Simulation summary

| compound | system | functional | remark | surface coverage that minimizes the energy per molecule (out of 3.72, 4.35 and 5.21) [molecules/nm²] |
|---|---|---|---|---|
| (110) face of bare tantalum | ordered monolayer of the alkyne C10H18 (R-C≡CH → RCC* + ½ H2, R = octyl) | r²SCAN+rVV10 on rev-vdW-DF2 geometries | this kind of calculation missed its lab check | 3.72 |